First-principles data

| Compound | Space group | Case | Method | Remark | Result |
|---|---|---|---|---|---|
| amorphous In-Ga-Zn-O (In:Ga:Zn = 3:2:1) | - | Ga atom (with a share of the trapped electrons; neighbours O at 1.90, 1.94, 1.96 and 2.14 Å; nearest metal In at 2.60 Å; 2.17 Å from the defect) at an O vacancy with one H 2.3 Å away (charge -1; as H on metal; the missing O was bonded to 2 In and 2 Ga; the metals nearest to the vacant site are In at 1.8 Å, Ga at 2.2 Å, In at 2.4 Å, Ga at 2.4 Å and In at 2.8 Å) | HSE06 ΔSCF on r2SCAN geometries | not checked against measurements; a learned potential made the glass; metals trap two of the electrons, and in HSE06 such forms are almost never as stable as charge +1; without the cell's charged background, about 0.2 eV higher per unit of positive charge | Ga 2p core-level shift (CLS) from the mean Ga binding energy in the pristine film -0.03 eV |
| non-polar orthorhombic (Pbcn) HfO2 with Se on 1.56% of the anion sites | - | unstrained Hf32O63Se supercell | HSE06 on r2SCAN+rVV10 geometries | not checked against measurements | calculated bandgap (counting any defect levels) 4.92 eV |
| amorphous In-Ga-Zn-O (In:Ga:Zn = 3:1:1) | - | O atom (bonded to 2 In and 2 Zn; 3.32 Å from the defect) at an O vacancy (charge 0; the missing O was bonded to 2 In and 2 Zn; nearest metals In at 1.6 Å, In at 1.8 Å, Zn at 2.3 Å, Zn at 2.5 Å and Zn at 3.2 Å) | LAK on r2SCAN geometries | such values missed their lab check; a learned potential made the glass; includes a lasting rearrangement of the glass | C_Q (e²qQ/h) of ¹⁷O 1.68 MHz |
| Ir | Fm-3m | pair formed by an off-center F_Ir substitutional defect and an interstitial C atom, supercell of 108 sites, d(C–F) = 3.89 Å, no host neighbors in common, CN(C–Ir) = 6, CN(F–Ir) = 3 | r2SCAN | - | change in relaxation volume upon pair formation -0.2 Å³; max. displacement of a matrix atom 0.13 Å; q_Bader(C) -0.62 e; minimum C-Ir distance 2.01 Å; q_Bader(F) -0.66 e; minimum F-Ir distance 2.30 Å |
| bare amorphous InGaZnO4 | - | etch step NF3(g) → F (on 2 Zn) + NF2 (on 1 O) (NF3 breaking its N-F bond), 1.16 nm² cell | r2SCAN+rVV10 | one patch of a glass that a learned potential made | fluorine–nitrogen separation in the transition state for the bond that breaks 1.68 Å |
| amorphous In-Ga-Zn-O (In:Ga:Zn = 1:3:2) | - | O atom (bonded to 3 Ga; 2.57 Å from the defect) at interstitial H (charge +1; as a hydroxyl; nearest metals Zn at 2.3 Å, In at 2.6 Å, Ga at 2.8 Å, Zn at 2.9 Å and Ga at 2.9 Å) | HSE06 on r2SCAN geometries | such values missed their lab check; a learned potential made the glass; includes a lasting rearrangement of the glass | C_Q (e²qQ/h) of ¹⁷O 5.69 MHz |
| aqueous acid–base equilibrium [Cu(CH2N5)2(H2O)3] ⇌ H⁺ + [Cu(CH2N5)2(OH)(H2O)2]⁻ | - | ligand, in any protonation state: 5-aminotetrazolate | ωB97M-V/C-PCM//B3LYP-D4 with no outer waters and a literature proton hydration energy | the same calculation in ωB97M-V/SMD missed its lab check | pK_a at 25 °C 6.3 |
| amorphous In-Ga-Zn-O (In:Ga:Zn = 1:1:4) | - | H atom (neighbours Zn at 1.63 Å (which has 3 O), Ga at 1.74 Å (4 O); nearest O at 2.32 and 2.47 Å) at an O vacancy holding one H (charge -1; as H on metal; the missing O was bonded to 2 Ga and 2 Zn; nearest metals Zn at 1.3 Å, Ga at 1.9 Å, Ga at 2.4 Å, Zn at 2.5 Å and Zn at 2.9 Å) | HSE06 on r2SCAN geometries | such values missed their lab check, which had only other elements; a learned potential made the glass; metals trap two of the electrons, and in HSE06 such forms are almost never as stable as charge +1 | electric quadrupole coupling constant C_Q of the ²H nucleus 0.066 MHz; η (EFG) 0.32 |
| wurtzite GaN | P63mc | Mg atom occupying a Ga lattice site paired with a P atom occupying a N lattice site, charge 0, spin 1/2, about C3v symmetry, nucleus: N with 4 Ga at 1.95 to 1.96 Å, 3.26 Å from the atom with the most spin, mean of 3 alike | r2SCAN on HSE06 geometries | in a test radical the isotropic part was over 25% off the all-electron value | isotropic part of the nitrogen-14 hyperfine tensor 5.96 MHz; nitrogen-14 anisotropic hyperfine parameter (A∥ − a)/2 2.69 MHz |
| beta-Ga2O3 | - | Ca atom occupying a Ga lattice site paired with a missing O atom, charge 0, spin 1/2, on the O site with 3 Ga at a mean 1.91 Å and the Ga site with 6 O at a mean 2.00 Å, about C1 symmetry, nucleus: O with 3 Ga at 1.85 to 1.97 Å, 3.28 Å from the atom with the most spin | r2SCAN on HSE06 geometries | this charge is never the stable one | ¹⁷O nuclear quadrupole coupling e²Qq/h 4.61 MHz; atomic spin population (Voronoi partitioning) 0.024 electrons |
| gas-phase abstraction Ti(CH3)2Cp2 + O → Ti(CH2)(CH3)Cp2 + OH | - | - | transition-state theory with Eckart tunneling on PBE0-D3(BJ)//ωB97X-D3(BJ) | not checked against measurements | log₁₀ of the second-order rate constant (cm³ molecule⁻¹ s⁻¹) in the infinite-pressure limit at 100 °C -9.5; log₁₀ of the second-order rate constant (cm³ molecule⁻¹ s⁻¹) in the infinite-pressure limit at 200 °C -9.8; log₁₀ of the second-order rate constant (cm³ molecule⁻¹ s⁻¹) in the infinite-pressure limit at 300 °C -10.2; log₁₀ of the second-order rate constant (cm³ molecule⁻¹ s⁻¹) in the infinite-pressure limit at 400 °C -10.4 |
| bixbyite In2O3 | Ia-3 | Ca on In's site, on the In site with 6 O neighbours at a mean 2.18 Å, net spin 1 μB at charge 0 and 0 μB at charge -1 | DD-r2SCAN + one-dimensional multiphonon theory with HSE06 coupling | the same atoms are lower as another defect; such values missed their lab check badly, and real capture can be far faster | electron capture cross section by direct multiphonon emission at room temperature for the defect in charge state 0 2.2e-18 cm² |
| P_W in free-standing monolayer 2H-WSe2 | - | - | rev-vdW-DF2 | such values missed their lab check | double acceptor level (1-/2-) above Ev 2.16 eV; double acceptor level (1-/2-) below Ec -0.56 eV; ε(-1/-2) − E_vac -3.16 eV |
| Al7BN8 | Cm | Ir atom occupying a B lattice site, chemically ordered alloy | r2SCAN | - | nearest-neighbour distance dNN of Ir (neighbour: N), charge +2 1.93 Å; off-center displacement of Ir (charge state +2) 0.29 Å; nearest-neighbour distance dNN of Ir (neighbour: N), charge +1 2.02 Å; off-center displacement of Ir (charge state +1) 0.32 Å; nearest-neighbour distance dNN of Ir (neighbour: N), charge 0 2.10 Å; off-center displacement of Ir (charge state 0) 0.31 Å |
| orthorhombic ZrPbO3 | - | As interstitial defect | r2SCAN with HSE06 band edges | a lower state may be missing; an unsure finite-size correction; the host's gap is unsure | transition level (5+/3+) above Ev 1.57 eV; transition level (5+/3+) below Ec 2.28 eV |
| monoclinic HfO2 | - | Ca atom occupying a Hf lattice site paired with a N atom occupying an O lattice site, charge 0, spin 1/2, on the O site with 3 Hf at a mean 2.08 Å, about C1 symmetry, nucleus: O with 1 N at 1.37 Å, 2 Hf at 2.15 to 2.16 Å and 1 Ca at 2.37 Å, 1.37 Å from the atom with the most spin | r2SCAN on HSE06 geometries | in a test radical the isotropic part was over 25% off the all-electron value | isotropic hyperfine interaction with the oxygen-17 nucleus -29.3 MHz; ¹⁷O anisotropic hfi parameter (A∥ − a)/2 -30.7 MHz |